Calculated properties

## N vacancy with added F near the interface of SiO2 on the polar faces of GaN, interface 1 (SiO2 on Ga-polar GaN(0001)), 3.9 Å into the GaN
hybrid DFT (HSE06) results
remark: one site in one model; a metastable level; this method missed its lab check
energy of the +2/+1 transition level relative to the valence-band edge of GaN: 2.73 eV
energy of the +1/0 transition level relative to the valence-band edge of GaN: 2.32 eV

## hafnon (hafnium orthosilicate), Fe atom occupying a Hf lattice site, total magnetization (μB): 7 for q = +1, 6 for q = 0, metastable minimum for q = +1
HISS results
remark: the spin is unsure; from an extrapolated curve; such barriers missed their lab check, and real ones can be far lower
classical hole-capture energy barrier from the crossing of the configuration-coordinate curves, initial charge 0: 0.07 eV
Marcus hole-capture barrier, q = 0: 0.08 eV

## amorphous In-Ga-Zn-O (In:Ga:Zn = 1:3:6), Ga atom (bonded to 4 O; 3.59 Å from the defect) at an O vacancy with one H 3.7 Å away (charge -1; as H on metal; the missing O was bonded to 1 Ga and 3 Zn; the metals nearest to the vacant site are Ga at 1.3 Å, Ga at 1.7 Å, Zn at 2.3 Å, Zn at 3.3 Å and Zn at 3.4 Å)
DFT (r2SCAN) results
remark: such values missed their lab check; a learned potential made the glass; metals trap two of the electrons, and in HSE06 such forms are almost never as stable as charge +1
C_Q(⁷¹Ga): 8.5 MHz
ηQ: 0.60

## (100) surface of HfF4, ligand transfer F* + AlCl(CH3)2 → CH3* + AlFCl(CH3), which hands CH3 to a top Hf atom (originally bonded to 6 F; already with 2 CH3 in place of as many F), periodic surface cell, 1.52 nm² in area
ωB97M-V//r2SCAN+rVV10 results
remark: r2SCAN+rVV10 missed its lab check on barriers; a lower path may exist; other bonds change too; the barrier may be largely the molecule's release from another site; the product has a lower form
effective barrier including desorption, defined as the largest rise from any state to a later state: 3.27 eV

## amorphous In-Zn mixed oxide with a molar In-to-Zn ratio of 1:5, Zn atom (bonded to 3 O; to 4 O without the defect; 2.33 Å from the defect) at an O vacancy (charge 0; the missing O was bonded to 1 In and 3 Zn; nearest metals Zn at 1.6 Å, Zn at 2.1 Å, Zn at 2.3 Å, In at 2.6 Å and Zn at 3.3 Å)
LAK on r2SCAN geometries results
remark: such values missed their lab check; a learned potential made the glass
C_Q(⁶⁷Zn): 53.0 MHz

## AlAs (aluminum arsenide) (space group F-43m, No. 216), Mn_Al substitutional defect in the Al core of a 60° full dislocation, Burgers vector 1/2⟨110⟩, line along ⟨110⟩, glide plane (111), core structure: glide set, with a 5/7 ring and a single period, one defect per 16.1 Å of line
HSE06 on r2SCAN geometries results
remark: not checked against measurements; includes the potential of a charged line, which depends on the cell
(0/-1) transition level above the bulk valence band maximum for the defect at the dislocation core: 1.02 eV

## Ti diffusion along the Σ11 (113)[1-10] symmetric tilt grain boundary in bcc Mo
DFT (PBEsol) results
remark: the same calculation in r2SCAN missed its lab check
Em of the Ti interstitial/interstitialcy along [1-10]: 1.29 eV
Em of the Ti interstitial/interstitialcy along [33-2]: 1.53 eV

## Ir(111) surface with a 1/4 ML (2×2) oxygen overlayer in fcc hollow sites, P atom (bonded to 3 Cl, and to Ir of the surface) of intact adsorbed PCl3, coverage 0.98 × 10¹⁴ cm⁻²
RPBE ΔSCF on r2SCAN+rVV10 geometries results
remark: not checked against measurements; at best metastable, as a reacted form is lower
P 2p3/2 BE shift from P with 3 bonded Cl neighbors in PCl3 vapor (WF of the adsorbate-free surface added): -1.94 eV